Computed values

r2SCAN's bands fitted to HSE06's (with spin-orbit coupling) gives Na<sub>6</sub>LaSb<sub>3</sub> (Immm) a band-gap energy of the bands employed, from HSE06 with spin-orbit coupling (SOC) of 0.59 eV.
r2SCANh gives IrTaO4 (P21212) a calculated minimum direct band gap of 2.63 eV, a calculated fundamental gap including spin–orbit effects of 2.27 eV, a mass per unit volume of 11.03 g/cm³ and an E<sub>compound</sub> − E<sub>competing</sub> phases of 76 meV atom⁻¹.
AMSET without the carriers' screening of phonons (r2SCAN's bands fitted to HSE06's, with spin-orbit coupling) gives Ga<sub>2</sub>Te<sub>5</sub> (Pnnm) a POP share of the total hole scattering rate at 600 K (pure crystal) of 90 %, a thermoelectric power factor (PF) anisotropy ratio, best/worst axis, with hole doping optimized for the best axis (AMSET, T = 600 K) of 522.5, an AMSET best-axis power factor S²σ at optimal hole doping at 600 K of 29.4 μW/(cm K²), a hole conductivity σ<sub>p</sub> from AMSET (10¹⁹ holes/cm³, 600 K) of 11 S/cm and an AMSET-calculated mobility at 600 K for a hole concentration of 10¹⁹ cm⁻³ of 7 cm²/(V s).
r2SCAN meta-GGA predicts that VW<sub>4</sub> (R-3m) has a modulus of elasticity in shear of 135 GPa and an E of 351 GPa.
Boltzmann equation in r2SCAN predicts that MgCd<sub>2</sub>ZnSb<sub>4</sub> (Pc) (temperature: 300) has a r2SCAN BTE lattice thermal conductivity at room temperature, averaged over x, y and z of 1.10 W m⁻¹ K⁻¹, a smallest principal value of the lattice thermal conductivity tensor at room temperature from the Boltzmann transport equation with r²SCAN of 1.02 W m⁻¹ K⁻¹, a κ<sub>L</sub>,max/κ<sub>L</sub>,min at room temperature (r2SCAN, BTE) of 1.25, an average phonon broadening relative to mode frequency at room temperature from the BTE with the r2SCAN functional of 4.20 % and a Wigner coherence term as a fraction of the total lattice thermal conductivity at room temperature (r2SCAN, Boltzmann transport) of 12.00 %.
r2SCAN+rVV10 gives Cs4TeI2 (I4/mmm) a mean refractive index change per unit pressure of 41.11 10⁻³ per GPa, a maximum stress-optic constant C of 14.33 per TPa, a max. AOFM for longitudinal acoustic waves of 32.66 10⁻¹⁵ s³/kg and a maximum Brillouin figure of merit n⁷p²/(ρv) of 293 10⁻⁹ m² s/kg.
r2SCAN meta-GGA predicts that beta-Al<sub>2</sub>TiO<sub>5</sub> has a static dielectric constant κ of 14.3.
a learned potential, harmonic, on a structure that the potential relaxed and DFT didn't predicts that InF<sub>2</sub> (Fm-3m) has a wavenumber of the lowest-lying q = 0 optical phonon computed with an ML potential (negative for an unstable mode) of 108 cm-1, a highest zone-centre mode wavenumber from an ML force field neglecting LO/TO splitting of 240 cm-1, a lowest cell-doubling zone-boundary phonon frequency (MLIP, imaginary modes shown as negative) of -341 cm-1, an imaginary soft-mode frequency from an ML potential (most negative value, 0 if none) of -341 cm-1 and a maximum phonon frequency (machine-learning potential) of 240 cm-1.
r2SCAN+rVV10 gives PtHfS<sub>4</sub> (R-3m) a formation enthalpy of -1.11 eV atom⁻¹.
HSE06 hybrid DFT gives CO2 (I-42d) a magnetic moment of 0.00 μB per atom.
r2SCAN+rVV10 gives TaNbSiTe<sub>4</sub> (P2<sub>1</sub>) a κ<sub>lat</sub> along the a axis at room temperature from the phonon Boltzmann equation in r2SCAN of 17.79 W m⁻¹ K⁻¹, a κ<sub>L</sub> along b at room temperature (r2SCAN, phonon BTE) of 16.73 W m⁻¹ K⁻¹, a c-axis κ<sub>lat</sub> at room temperature from first-principles Boltzmann transport (r²SCAN) of 2.66 W m⁻¹ K⁻¹, a MFP below which phonons contribute 50% of κ<sub>lat</sub> at room temperature (r²SCAN, BTE) of 103.4 nm, a direction-averaged phonon thermal conductivity of the isotopically pure crystal at room temperature from the Boltzmann transport equation with r2SCAN of 12.23 W m⁻¹ K⁻¹ and a τ<sub>4ph</sub>⁻¹/τ<sub>tot</sub>⁻¹ for heat-carrying modes (r2SCAN-BTE, T = 300 K) of 3.0 %.
an optimally tuned hybrid (PBE-based) predicts that YScH<sub>2</sub>O<sub>2</sub> (I-42d) has a tuned percentage of short-range HF exchange of 38.9 % and a spread of the WF selected for tuning of 1.51 Å².
r2SCAN meta-GGA gives Hf2TcB2 (P4/mbm) an atomic volume of 12.9 Å³/atom.
r2SCAN meta-GGA predicts that Y2Ti3O9 (P21/c) has a magnetic moment of 0.00 μB per atom.
HSE06 hybrid DFT predicts that Li<sub>6</sub>LaAs<sub>3</sub> (R-3m) has an atomic volume of 17.1 Å³/atom.
r2SCAN meta-GGA predicts that a (041) slab of BiReO<sub>4</sub> (Cmcm) has a work function Φ of 4.06 eV.